## IrSiAs [Pmn2$_1$, no. 31], temperature: 300
Boltzmann equation in PET-MAD, on a structure that the potential relaxed and DFT didn't results
Tr(κ$_L$)/3 at room temperature (BTE, ML interatomic potential): 28.67 W m-1 K-1
largest eigenvalue of the κ$_l$ tensor at room temperature (MLIP + BTE): 31.90 W m-1 K-1
Boltzmann-transport lattice thermal conductivity κ$_l$ along the poorest-conducting direction at room temperature from a machine-learned force field: 25.07 W m-1 K-1
ratio of maximum to minimum directional lattice thermal conductivity at room temperature from the Boltzmann transport equation with a machine learning interatomic potential: 1.27
mean lattice contribution to the thermal conductivity at room temperature with all elements monoisotopic (Boltzmann equation, machine-learnt potential): 29.00 W m-1 K-1
avg. phonon linewidth/frequency (300 K, BTE, ML potential): 0.46 %

## Be2SeS [P-4m2], temperature: 300
Boltzmann equation in PET-MAD, on a structure that the potential relaxed and DFT didn't results
Tr(κ$_L$)/3 at room temperature (BTE, ML interatomic potential): 84.84 W m-1 K-1
largest eigenvalue of the κ$_l$ tensor at room temperature (MLIP + BTE): 92.14 W m-1 K-1
Boltzmann-transport lattice thermal conductivity κ$_l$ along the poorest-conducting direction at room temperature from a machine-learned force field: 70.26 W m-1 K-1
ratio of maximum to minimum directional lattice thermal conductivity at room temperature from the Boltzmann transport equation with a machine learning interatomic potential: 1.31
mean lattice contribution to the thermal conductivity at room temperature with all elements monoisotopic (Boltzmann equation, machine-learnt potential): 113.24 W m-1 K-1
avg. phonon linewidth/frequency (300 K, BTE, ML potential): 0.24 %

## ZrGeO$_4$ [I4$_1$/amd, no. 141], temperature: 300
Boltzmann equation in PET-MAD, on a structure that the potential relaxed and DFT didn't results
Tr(κ$_L$)/3 at room temperature (BTE, ML interatomic potential): 16.11 W m-1 K-1
largest eigenvalue of the κ$_l$ tensor at room temperature (MLIP + BTE): 19.80 W m-1 K-1
Boltzmann-transport lattice thermal conductivity κ$_l$ along the poorest-conducting direction at room temperature from a machine-learned force field: 14.27 W m-1 K-1
ratio of maximum to minimum directional lattice thermal conductivity at room temperature from the Boltzmann transport equation with a machine learning interatomic potential: 1.39
mean lattice contribution to the thermal conductivity at room temperature with all elements monoisotopic (Boltzmann equation, machine-learnt potential): 16.43 W m-1 K-1
avg. phonon linewidth/frequency (300 K, BTE, ML potential): 1.18 %

## GaO [P4$_2$/m, no. 84], temperature: 300
Boltzmann equation in PET-MAD, on a structure that the potential relaxed and DFT didn't results
Tr(κ$_L$)/3 at room temperature (BTE, ML interatomic potential): 20.99 W m-1 K-1
largest eigenvalue of the κ$_l$ tensor at room temperature (MLIP + BTE): 36.98 W m-1 K-1
Boltzmann-transport lattice thermal conductivity κ$_l$ along the poorest-conducting direction at room temperature from a machine-learned force field: 13.00 W m-1 K-1
ratio of maximum to minimum directional lattice thermal conductivity at room temperature from the Boltzmann transport equation with a machine learning interatomic potential: 2.84
mean lattice contribution to the thermal conductivity at room temperature with all elements monoisotopic (Boltzmann equation, machine-learnt potential): 21.41 W m-1 K-1
avg. phonon linewidth/frequency (300 K, BTE, ML potential): 0.74 %

## Be3N2 [Ia-3], temperature: 300
Boltzmann equation in PET-MAD, on a structure that the potential relaxed and DFT didn't results
Tr(κ$_L$)/3 at room temperature (BTE, ML interatomic potential): 43.41 W m-1 K-1
largest eigenvalue of the κ$_l$ tensor at room temperature (MLIP + BTE): 43.41 W m-1 K-1
Boltzmann-transport lattice thermal conductivity κ$_l$ along the poorest-conducting direction at room temperature from a machine-learned force field: 43.41 W m-1 K-1
ratio of maximum to minimum directional lattice thermal conductivity at room temperature from the Boltzmann transport equation with a machine learning interatomic potential: 1.00
mean lattice contribution to the thermal conductivity at room temperature with all elements monoisotopic (Boltzmann equation, machine-learnt potential): 43.44 W m-1 K-1
avg. phonon linewidth/frequency (300 K, BTE, ML potential): 0.62 %

## YAsO$_4$ [I4$_1$/a, no. 88], temperature: 300
Boltzmann equation in PET-MAD, on a structure that the potential relaxed and DFT didn't results
Tr(κ$_L$)/3 at room temperature (BTE, ML interatomic potential): 11.67 W m-1 K-1
largest eigenvalue of the κ$_l$ tensor at room temperature (MLIP + BTE): 13.50 W m-1 K-1
Boltzmann-transport lattice thermal conductivity κ$_l$ along the poorest-conducting direction at room temperature from a machine-learned force field: 8.00 W m-1 K-1
ratio of maximum to minimum directional lattice thermal conductivity at room temperature from the Boltzmann transport equation with a machine learning interatomic potential: 1.69
mean lattice contribution to the thermal conductivity at room temperature with all elements monoisotopic (Boltzmann equation, machine-learnt potential): 11.68 W m-1 K-1
avg. phonon linewidth/frequency (300 K, BTE, ML potential): 1.09 %

## LiBC [P6$_3$/mmc, no. 194], temperature: 300
Boltzmann equation in PET-MAD, on a structure that the potential relaxed and DFT didn't results
Tr(κ$_L$)/3 at room temperature (BTE, ML interatomic potential): 77.66 W m-1 K-1
largest eigenvalue of the κ$_l$ tensor at room temperature (MLIP + BTE): 107.11 W m-1 K-1
Boltzmann-transport lattice thermal conductivity κ$_l$ along the poorest-conducting direction at room temperature from a machine-learned force field: 18.77 W m-1 K-1
ratio of maximum to minimum directional lattice thermal conductivity at room temperature from the Boltzmann transport equation with a machine learning interatomic potential: 5.71
mean lattice contribution to the thermal conductivity at room temperature with all elements monoisotopic (Boltzmann equation, machine-learnt potential): 87.13 W m-1 K-1
avg. phonon linewidth/frequency (300 K, BTE, ML potential): 0.85 %

## spinel Co$_2$ZnO$_4$, temperature: 300
Boltzmann equation in PET-MAD, on a structure that the potential relaxed and DFT didn't results
Tr(κ$_L$)/3 at room temperature (BTE, ML interatomic potential): 51.90 W m-1 K-1
largest eigenvalue of the κ$_l$ tensor at room temperature (MLIP + BTE): 51.90 W m-1 K-1
Boltzmann-transport lattice thermal conductivity κ$_l$ along the poorest-conducting direction at room temperature from a machine-learned force field: 51.90 W m-1 K-1
ratio of maximum to minimum directional lattice thermal conductivity at room temperature from the Boltzmann transport equation with a machine learning interatomic potential: 1.00
mean lattice contribution to the thermal conductivity at room temperature with all elements monoisotopic (Boltzmann equation, machine-learnt potential): 53.91 W m-1 K-1
avg. phonon linewidth/frequency (300 K, BTE, ML potential): 0.35 %

## SrAlGeO$_6$B [P$\bar{3}$, no. 147], temperature: 300
Boltzmann equation in PET-MAD, on a structure that the potential relaxed and DFT didn't results
Tr(κ$_L$)/3 at room temperature (BTE, ML interatomic potential): 6.29 W m-1 K-1
largest eigenvalue of the κ$_l$ tensor at room temperature (MLIP + BTE): 7.98 W m-1 K-1
Boltzmann-transport lattice thermal conductivity κ$_l$ along the poorest-conducting direction at room temperature from a machine-learned force field: 2.91 W m-1 K-1
ratio of maximum to minimum directional lattice thermal conductivity at room temperature from the Boltzmann transport equation with a machine learning interatomic potential: 2.74
mean lattice contribution to the thermal conductivity at room temperature with all elements monoisotopic (Boltzmann equation, machine-learnt potential): 6.40 W m-1 K-1
avg. phonon linewidth/frequency (300 K, BTE, ML potential): 1.47 %

## Ag$_2$Co$_2$InP$_3$O$_{12}$ [C2/c, no. 15], temperature: 300
Boltzmann equation in PET-OMat, on a structure that the potential relaxed and DFT didn't results
remark: without scattering by spins
Tr(κ$_L$)/3 at room temperature (BTE, ML interatomic potential): 1.12 W m-1 K-1
largest eigenvalue of the κ$_l$ tensor at room temperature (MLIP + BTE): 1.35 W m-1 K-1
Boltzmann-transport lattice thermal conductivity κ$_l$ along the poorest-conducting direction at room temperature from a machine-learned force field: 0.78 W m-1 K-1
ratio of maximum to minimum directional lattice thermal conductivity at room temperature from the Boltzmann transport equation with a machine learning interatomic potential: 1.73
mean lattice contribution to the thermal conductivity at room temperature with all elements monoisotopic (Boltzmann equation, machine-learnt potential): 1.12 W m-1 K-1
lattice thermal conductivity along the a axis at room temperature from the Boltzmann transport equation with a machine learning interatomic potential: 1.30 W m-1 K-1

## Nb$_4$Sr$_3$O$_8$Te [P2$_1$/m, no. 11], temperature: 300
Boltzmann equation in PET-MAD, on a structure that the potential relaxed and DFT didn't results
Tr(κ$_L$)/3 at room temperature (BTE, ML interatomic potential): 7.84 W m-1 K-1
largest eigenvalue of the κ$_l$ tensor at room temperature (MLIP + BTE): 10.97 W m-1 K-1
Boltzmann-transport lattice thermal conductivity κ$_l$ along the poorest-conducting direction at room temperature from a machine-learned force field: 2.79 W m-1 K-1
ratio of maximum to minimum directional lattice thermal conductivity at room temperature from the Boltzmann transport equation with a machine learning interatomic potential: 3.93
mean lattice contribution to the thermal conductivity at room temperature with all elements monoisotopic (Boltzmann equation, machine-learnt potential): 7.90 W m-1 K-1
avg. phonon linewidth/frequency (300 K, BTE, ML potential): 0.78 %

## Nb$_2$Au$_3$Cu$_3$Se$_8$ [R3m, no. 160], temperature: 300
Boltzmann equation in PET-OMAD, on a structure that the potential relaxed and DFT didn't results
Tr(κ$_L$)/3 at room temperature (BTE, ML interatomic potential): 0.48 W m-1 K-1
largest eigenvalue of the κ$_l$ tensor at room temperature (MLIP + BTE): 0.53 W m-1 K-1
Boltzmann-transport lattice thermal conductivity κ$_l$ along the poorest-conducting direction at room temperature from a machine-learned force field: 0.46 W m-1 K-1
ratio of maximum to minimum directional lattice thermal conductivity at room temperature from the Boltzmann transport equation with a machine learning interatomic potential: 1.16
mean lattice contribution to the thermal conductivity at room temperature with all elements monoisotopic (Boltzmann equation, machine-learnt potential): 0.49 W m-1 K-1
avg. phonon linewidth/frequency (300 K, BTE, ML potential): 4.50 %

## Al$_2$ZnGeSb$_4$ [I$\bar{4}$, no. 82], temperature: 300
Boltzmann equation in PET-MAD, on a structure that the potential relaxed and DFT didn't results
Tr(κ$_L$)/3 at room temperature (BTE, ML interatomic potential): 32.56 W m-1 K-1
largest eigenvalue of the κ$_l$ tensor at room temperature (MLIP + BTE): 33.34 W m-1 K-1
Boltzmann-transport lattice thermal conductivity κ$_l$ along the poorest-conducting direction at room temperature from a machine-learned force field: 31.00 W m-1 K-1
ratio of maximum to minimum directional lattice thermal conductivity at room temperature from the Boltzmann transport equation with a machine learning interatomic potential: 1.08
mean lattice contribution to the thermal conductivity at room temperature with all elements monoisotopic (Boltzmann equation, machine-learnt potential): 33.39 W m-1 K-1
avg. phonon linewidth/frequency (300 K, BTE, ML potential): 0.58 %

## Zn$_3$Li$_2$Ge$_3$O$_4$N$_4$ [P$\bar{4}$, no. 81], temperature: 300
Boltzmann equation in PET-MAD, on a structure that the potential relaxed and DFT didn't results
Tr(κ$_L$)/3 at room temperature (BTE, ML interatomic potential): 24.10 W m-1 K-1
largest eigenvalue of the κ$_l$ tensor at room temperature (MLIP + BTE): 31.47 W m-1 K-1
Boltzmann-transport lattice thermal conductivity κ$_l$ along the poorest-conducting direction at room temperature from a machine-learned force field: 9.34 W m-1 K-1
ratio of maximum to minimum directional lattice thermal conductivity at room temperature from the Boltzmann transport equation with a machine learning interatomic potential: 3.37
mean lattice contribution to the thermal conductivity at room temperature with all elements monoisotopic (Boltzmann equation, machine-learnt potential): 26.15 W m-1 K-1
avg. phonon linewidth/frequency (300 K, BTE, ML potential): 0.69 %

## WTa$_2$EuSe$_3$S$_3$ [P$\bar{6}$2m, no. 189], temperature: 300
Boltzmann equation in PET-OMat, on a structure that the potential relaxed and DFT didn't results
Tr(κ$_L$)/3 at room temperature (BTE, ML interatomic potential): 5.72 W m-1 K-1
largest eigenvalue of the κ$_l$ tensor at room temperature (MLIP + BTE): 7.63 W m-1 K-1
Boltzmann-transport lattice thermal conductivity κ$_l$ along the poorest-conducting direction at room temperature from a machine-learned force field: 1.92 W m-1 K-1
ratio of maximum to minimum directional lattice thermal conductivity at room temperature from the Boltzmann transport equation with a machine learning interatomic potential: 3.98
mean lattice contribution to the thermal conductivity at room temperature with all elements monoisotopic (Boltzmann equation, machine-learnt potential): 5.91 W m-1 K-1
avg. phonon linewidth/frequency (300 K, BTE, ML potential): 0.56 %

## MnBi$_2$O$_4$ [P2$_1$/c, no. 14], temperature: 300
Boltzmann equation in PET-OMat, on a structure that the potential relaxed and DFT didn't results
Tr(κ$_L$)/3 at room temperature (BTE, ML interatomic potential): 1.11 W m-1 K-1
largest eigenvalue of the κ$_l$ tensor at room temperature (MLIP + BTE): 1.60 W m-1 K-1
Boltzmann-transport lattice thermal conductivity κ$_l$ along the poorest-conducting direction at room temperature from a machine-learned force field: 0.85 W m-1 K-1
ratio of maximum to minimum directional lattice thermal conductivity at room temperature from the Boltzmann transport equation with a machine learning interatomic potential: 1.89
mean lattice contribution to the thermal conductivity at room temperature with all elements monoisotopic (Boltzmann equation, machine-learnt potential): 1.11 W m-1 K-1
avg. phonon linewidth/frequency (300 K, BTE, ML potential): 5.10 %

## PtSiS [P2$_1$3, no. 198], temperature: 300
Boltzmann equation in PET-MAD, on a structure that the potential relaxed and DFT didn't results
Tr(κ$_L$)/3 at room temperature (BTE, ML interatomic potential): 41.11 W m-1 K-1
largest eigenvalue of the κ$_l$ tensor at room temperature (MLIP + BTE): 41.11 W m-1 K-1
Boltzmann-transport lattice thermal conductivity κ$_l$ along the poorest-conducting direction at room temperature from a machine-learned force field: 41.11 W m-1 K-1
ratio of maximum to minimum directional lattice thermal conductivity at room temperature from the Boltzmann transport equation with a machine learning interatomic potential: 1.00
mean lattice contribution to the thermal conductivity at room temperature with all elements monoisotopic (Boltzmann equation, machine-learnt potential): 42.26 W m-1 K-1
avg. phonon linewidth/frequency (300 K, BTE, ML potential): 0.24 %

## SnCdP$_2$ [P$\bar{4}$m2, no. 115], temperature: 300
Boltzmann equation in PET-MAD, on a structure that the potential relaxed and DFT didn't results
Tr(κ$_L$)/3 at room temperature (BTE, ML interatomic potential): 20.98 W m-1 K-1
largest eigenvalue of the κ$_l$ tensor at room temperature (MLIP + BTE): 21.40 W m-1 K-1
Boltzmann-transport lattice thermal conductivity κ$_l$ along the poorest-conducting direction at room temperature from a machine-learned force field: 20.14 W m-1 K-1
ratio of maximum to minimum directional lattice thermal conductivity at room temperature from the Boltzmann transport equation with a machine learning interatomic potential: 1.06
mean lattice contribution to the thermal conductivity at room temperature with all elements monoisotopic (Boltzmann equation, machine-learnt potential): 22.47 W m-1 K-1
avg. phonon linewidth/frequency (300 K, BTE, ML potential): 0.45 %
lab value: SnCdP2 (chalcopyrite, I-42d): thermal conductivity = 14 W/(m K) (300 K)

## Zr$_2$MgGe$_2$B$_2$O$_{12}$ [R$\bar{3}$, no. 148], temperature: 300
Boltzmann equation in PET-OMAD, on a structure that the potential relaxed and DFT didn't results
Tr(κ$_L$)/3 at room temperature (BTE, ML interatomic potential): 7.38 W m-1 K-1
largest eigenvalue of the κ$_l$ tensor at room temperature (MLIP + BTE): 9.03 W m-1 K-1
Boltzmann-transport lattice thermal conductivity κ$_l$ along the poorest-conducting direction at room temperature from a machine-learned force field: 4.10 W m-1 K-1
ratio of maximum to minimum directional lattice thermal conductivity at room temperature from the Boltzmann transport equation with a machine learning interatomic potential: 2.20
mean lattice contribution to the thermal conductivity at room temperature with all elements monoisotopic (Boltzmann equation, machine-learnt potential): 7.55 W m-1 K-1
avg. phonon linewidth/frequency (300 K, BTE, ML potential): 1.30 %

## AlMg$_2$LiS$_4$ [I$\bar{4}$2m, no. 121], temperature: 300
Boltzmann equation in PET-MAD, on a structure that the potential relaxed and DFT didn't results
Tr(κ$_L$)/3 at room temperature (BTE, ML interatomic potential): 19.23 W m-1 K-1
largest eigenvalue of the κ$_l$ tensor at room temperature (MLIP + BTE): 21.47 W m-1 K-1
Boltzmann-transport lattice thermal conductivity κ$_l$ along the poorest-conducting direction at room temperature from a machine-learned force field: 18.11 W m-1 K-1
ratio of maximum to minimum directional lattice thermal conductivity at room temperature from the Boltzmann transport equation with a machine learning interatomic potential: 1.19
mean lattice contribution to the thermal conductivity at room temperature with all elements monoisotopic (Boltzmann equation, machine-learnt potential): 19.67 W m-1 K-1
avg. phonon linewidth/frequency (300 K, BTE, ML potential): 0.78 %

## BiRhSe [P213], temperature: 300
Boltzmann equation in PET-MAD, on a structure that the potential relaxed and DFT didn't results
Tr(κ$_L$)/3 at room temperature (BTE, ML interatomic potential): 10.12 W m-1 K-1
largest eigenvalue of the κ$_l$ tensor at room temperature (MLIP + BTE): 10.12 W m-1 K-1
Boltzmann-transport lattice thermal conductivity κ$_l$ along the poorest-conducting direction at room temperature from a machine-learned force field: 10.12 W m-1 K-1
ratio of maximum to minimum directional lattice thermal conductivity at room temperature from the Boltzmann transport equation with a machine learning interatomic potential: 1.00
mean lattice contribution to the thermal conductivity at room temperature with all elements monoisotopic (Boltzmann equation, machine-learnt potential): 10.26 W m-1 K-1
avg. phonon linewidth/frequency (300 K, BTE, ML potential): 0.38 %

## MoLu$_6$O$_{12}$ [R$\bar{3}$, no. 148], temperature: 300
Boltzmann equation in PET-MAD, on a structure that the potential relaxed and DFT didn't results
Tr(κ$_L$)/3 at room temperature (BTE, ML interatomic potential): 2.86 W m-1 K-1
largest eigenvalue of the κ$_l$ tensor at room temperature (MLIP + BTE): 3.94 W m-1 K-1
Boltzmann-transport lattice thermal conductivity κ$_l$ along the poorest-conducting direction at room temperature from a machine-learned force field: 2.32 W m-1 K-1
ratio of maximum to minimum directional lattice thermal conductivity at room temperature from the Boltzmann transport equation with a machine learning interatomic potential: 1.70
mean lattice contribution to the thermal conductivity at room temperature with all elements monoisotopic (Boltzmann equation, machine-learnt potential): 2.86 W m-1 K-1
avg. phonon linewidth/frequency (300 K, BTE, ML potential): 3.00 %

## LaTlTe$_2$ [R$\bar{3}$m, no. 166], temperature: 300
Boltzmann equation in PET-MAD, on a structure that the potential relaxed and DFT didn't results
Tr(κ$_L$)/3 at room temperature (BTE, ML interatomic potential): 0.52 W m-1 K-1
largest eigenvalue of the κ$_l$ tensor at room temperature (MLIP + BTE): 0.61 W m-1 K-1
Boltzmann-transport lattice thermal conductivity κ$_l$ along the poorest-conducting direction at room temperature from a machine-learned force field: 0.33 W m-1 K-1
ratio of maximum to minimum directional lattice thermal conductivity at room temperature from the Boltzmann transport equation with a machine learning interatomic potential: 1.86
mean lattice contribution to the thermal conductivity at room temperature with all elements monoisotopic (Boltzmann equation, machine-learnt potential): 0.52 W m-1 K-1
avg. phonon linewidth/frequency (300 K, BTE, ML potential): 5.48 %

## AlLiSi$_2$O$_6$ [C2/c, no. 15], temperature: 300
Boltzmann equation in PET-MAD, on a structure that the potential relaxed and DFT didn't results
Tr(κ$_L$)/3 at room temperature (BTE, ML interatomic potential): 5.04 W m-1 K-1
largest eigenvalue of the κ$_l$ tensor at room temperature (MLIP + BTE): 7.12 W m-1 K-1
Boltzmann-transport lattice thermal conductivity κ$_l$ along the poorest-conducting direction at room temperature from a machine-learned force field: 3.80 W m-1 K-1
ratio of maximum to minimum directional lattice thermal conductivity at room temperature from the Boltzmann transport equation with a machine learning interatomic potential: 1.88
mean lattice contribution to the thermal conductivity at room temperature with all elements monoisotopic (Boltzmann equation, machine-learnt potential): 5.07 W m-1 K-1
κ$_C$/(κ$_P$ + κ$_C$) at room temperature (phonon BTE, ML potential): 16.40 %
lab value: thermal conductivity = 5.65 W/(m K) (spodumene, 298 K, natural)

## Zn$_2$SbI [I$\bar{4}$2d, no. 122], temperature: 300
Boltzmann equation in PET-MAD, on a structure that the potential relaxed and DFT didn't results
Tr(κ$_L$)/3 at room temperature (BTE, ML interatomic potential): 0.97 W m-1 K-1
largest eigenvalue of the κ$_l$ tensor at room temperature (MLIP + BTE): 0.98 W m-1 K-1
Boltzmann-transport lattice thermal conductivity κ$_l$ along the poorest-conducting direction at room temperature from a machine-learned force field: 0.95 W m-1 K-1
ratio of maximum to minimum directional lattice thermal conductivity at room temperature from the Boltzmann transport equation with a machine learning interatomic potential: 1.03
mean lattice contribution to the thermal conductivity at room temperature with all elements monoisotopic (Boltzmann equation, machine-learnt potential): 0.98 W m-1 K-1
avg. phonon linewidth/frequency (300 K, BTE, ML potential): 5.80 %

## AlZn$_4$AsS$_4$ [R3m, no. 160], temperature: 300
Boltzmann equation in PET-MAD, on a structure that the potential relaxed and DFT didn't results
Tr(κ$_L$)/3 at room temperature (BTE, ML interatomic potential): 22.76 W m-1 K-1
largest eigenvalue of the κ$_l$ tensor at room temperature (MLIP + BTE): 23.57 W m-1 K-1
Boltzmann-transport lattice thermal conductivity κ$_l$ along the poorest-conducting direction at room temperature from a machine-learned force field: 21.12 W m-1 K-1
ratio of maximum to minimum directional lattice thermal conductivity at room temperature from the Boltzmann transport equation with a machine learning interatomic potential: 1.12
mean lattice contribution to the thermal conductivity at room temperature with all elements monoisotopic (Boltzmann equation, machine-learnt potential): 23.75 W m-1 K-1
avg. phonon linewidth/frequency (300 K, BTE, ML potential): 1.55 %

## SnZnCs$_2$Te$_4$ [C2/c, no. 15], temperature: 300
Boltzmann equation in PET-MAD, on a structure that the potential relaxed and DFT didn't results
Tr(κ$_L$)/3 at room temperature (BTE, ML interatomic potential): 0.28 W m-1 K-1
largest eigenvalue of the κ$_l$ tensor at room temperature (MLIP + BTE): 0.33 W m-1 K-1
Boltzmann-transport lattice thermal conductivity κ$_l$ along the poorest-conducting direction at room temperature from a machine-learned force field: 0.20 W m-1 K-1
ratio of maximum to minimum directional lattice thermal conductivity at room temperature from the Boltzmann transport equation with a machine learning interatomic potential: 1.66
mean lattice contribution to the thermal conductivity at room temperature with all elements monoisotopic (Boltzmann equation, machine-learnt potential): 0.28 W m-1 K-1
avg. phonon linewidth/frequency (300 K, BTE, ML potential): 5.40 %

## CoRh3O6 [R-3], temperature: 300
Boltzmann equation in PET-MAD, on a structure that the potential relaxed and DFT didn't results
Tr(κ$_L$)/3 at room temperature (BTE, ML interatomic potential): 11.12 W m-1 K-1
largest eigenvalue of the κ$_l$ tensor at room temperature (MLIP + BTE): 11.71 W m-1 K-1
Boltzmann-transport lattice thermal conductivity κ$_l$ along the poorest-conducting direction at room temperature from a machine-learned force field: 10.82 W m-1 K-1
ratio of maximum to minimum directional lattice thermal conductivity at room temperature from the Boltzmann transport equation with a machine learning interatomic potential: 1.08
mean lattice contribution to the thermal conductivity at room temperature with all elements monoisotopic (Boltzmann equation, machine-learnt potential): 11.12 W m-1 K-1
avg. phonon linewidth/frequency (300 K, BTE, ML potential): 1.04 %

## MoZnN$_2$ [P6$_3$mc, no. 186], temperature: 300
Boltzmann equation in PET-MAD, on a structure that the potential relaxed and DFT didn't results
Tr(κ$_L$)/3 at room temperature (BTE, ML interatomic potential): 23.80 W m-1 K-1
largest eigenvalue of the κ$_l$ tensor at room temperature (MLIP + BTE): 29.37 W m-1 K-1
Boltzmann-transport lattice thermal conductivity κ$_l$ along the poorest-conducting direction at room temperature from a machine-learned force field: 12.65 W m-1 K-1
ratio of maximum to minimum directional lattice thermal conductivity at room temperature from the Boltzmann transport equation with a machine learning interatomic potential: 2.32
mean lattice contribution to the thermal conductivity at room temperature with all elements monoisotopic (Boltzmann equation, machine-learnt potential): 26.31 W m-1 K-1
avg. phonon linewidth/frequency (300 K, BTE, ML potential): 0.88 %

## CaLiN [P4$_2$/mmc, no. 131], temperature: 300
Boltzmann equation in PET-MAD, on a structure that the potential relaxed and DFT didn't results
Tr(κ$_L$)/3 at room temperature (BTE, ML interatomic potential): 12.63 W m-1 K-1
largest eigenvalue of the κ$_l$ tensor at room temperature (MLIP + BTE): 13.95 W m-1 K-1
Boltzmann-transport lattice thermal conductivity κ$_l$ along the poorest-conducting direction at room temperature from a machine-learned force field: 10.00 W m-1 K-1
ratio of maximum to minimum directional lattice thermal conductivity at room temperature from the Boltzmann transport equation with a machine learning interatomic potential: 1.40
mean lattice contribution to the thermal conductivity at room temperature with all elements monoisotopic (Boltzmann equation, machine-learnt potential): 13.10 W m-1 K-1
avg. phonon linewidth/frequency (300 K, BTE, ML potential): 1.74 %

## Ta$_2$MgLiO$_4$F [P$\bar{6}$c2, no. 188], temperature: 300
Boltzmann equation in PET-MAD, on a structure that the potential relaxed and DFT didn't results
Tr(κ$_L$)/3 at room temperature (BTE, ML interatomic potential): 13.88 W m-1 K-1
largest eigenvalue of the κ$_l$ tensor at room temperature (MLIP + BTE): 18.79 W m-1 K-1
Boltzmann-transport lattice thermal conductivity κ$_l$ along the poorest-conducting direction at room temperature from a machine-learned force field: 4.04 W m-1 K-1
ratio of maximum to minimum directional lattice thermal conductivity at room temperature from the Boltzmann transport equation with a machine learning interatomic potential: 4.65
mean lattice contribution to the thermal conductivity at room temperature with all elements monoisotopic (Boltzmann equation, machine-learnt potential): 14.00 W m-1 K-1
avg. phonon linewidth/frequency (300 K, BTE, ML potential): 1.57 %

## Zn$_3$As$_2$ [P$\bar{4}$2$_1$m, no. 113], temperature: 300
Boltzmann equation in PET-MAD, on a structure that the potential relaxed and DFT didn't results
Tr(κ$_L$)/3 at room temperature (BTE, ML interatomic potential): 1.56 W m-1 K-1
largest eigenvalue of the κ$_l$ tensor at room temperature (MLIP + BTE): 1.71 W m-1 K-1
Boltzmann-transport lattice thermal conductivity κ$_l$ along the poorest-conducting direction at room temperature from a machine-learned force field: 1.49 W m-1 K-1
ratio of maximum to minimum directional lattice thermal conductivity at room temperature from the Boltzmann transport equation with a machine learning interatomic potential: 1.15
mean lattice contribution to the thermal conductivity at room temperature with all elements monoisotopic (Boltzmann equation, machine-learnt potential): 1.57 W m-1 K-1
avg. phonon linewidth/frequency (300 K, BTE, ML potential): 7.24 %
lab value: Zn3As2 (phase not stated): thermal conductivity = 2.2 W/(m K) (300 K)